Simulation summary

LDA run on ordered Mg0.6Zn0.4O (I4/mmm), bismuth substitutional on magnesium (site 1 of 2), substitution level 1/15 finished: calculated widest gap in the density of states around EF = 1.809 eV, calculated gap between the highest occupied and lowest unoccupied levels = 0.000 eV
LDA run on MoSeTe (P6_3mc) finished: calculated widest gap in the density of states around EF = 0.624 eV, calculated gap between the highest occupied and lowest unoccupied levels = 0.624 eV
PBE run on Ca2NF (R-3m) finished: calculated widest gap in the density of states around EF = 1.998 eV, calculated gap between the highest occupied and lowest unoccupied levels = 1.998 eV
r²SCAN+rVV10 run on ordered MoSe0.25S1.75 (Cm), neutral selenium-on-sulfur antisite defect (site 2 of 7), periodic cell with 24 atoms finished: calculated widest gap in the density of states around EF = 0.785 eV, calculated gap between the highest occupied and lowest unoccupied levels = 0.785 eV
r2SCAN run on CsMnI3 (P63/mmc) finished: calculated widest gap in the density of states around EF = 2.816 eV, calculated gap between the highest occupied and lowest unoccupied levels = 2.816 eV
HSE06@PBE run on ordered Ge1.5Si1.5N4 (C2), neutral germanium-on-silicon antisite defect (site 2 of 2), periodic cell with 28 atoms finished: calculated widest gap in the density of states around EF = 4.412 eV, calculated gap between the highest occupied and lowest unoccupied levels = 4.412 eV
r²SCAN0 run on ordered In0.5Al0.5N (P3m1), neutral nitrogen vacancy (next to 4 In), periodic cell with 32 atoms finished: calculated widest gap in the density of states around EF = 1.836 eV, calculated gap between the highest occupied and lowest unoccupied levels = 0.000 eV [expt.: In0.5Al0.5N (alloy, wurtzite, P63mc): optical gap 2.56 eV (film, sputtered on sapphire, degenerate n-type 10^20-10^21 cm-3, Burstein-Moss shifted)]
PBE run on I2Li4PbSe2 (P4/mmm) finished: calculated widest gap in the density of states around EF = 0.860 eV, calculated gap between the highest occupied and lowest unoccupied levels = 0.860 eV